Within r2SCAN meta-GGA, SiSn in Cm (+1.5% uniaxial strain along [010]) is found to have a lattice parameter a of 14.02 angstrom, a b lattice parameter of 4.271 angstrom, a unit-cell parameter c of 5.985 angstrom, a density of 4.498 g/cm3, a mean distance to the closest neighbouring atom of 2.498 angstrom and a minimum distance from Sn to its nearest neighbors of 2.602 angstrom.